DFT results

LAK + Boltzmann transport with a constant mean free path run on SnLu3C (space group Pm-3m), relaxed using the r2SCAN functional (remark: the same calculation in r2SCAN missed its lab check) finished: ordinary low-field Hall coefficient RH at 295 K (negative for electrons) = -6.58 ×10⁻¹⁰ m³/C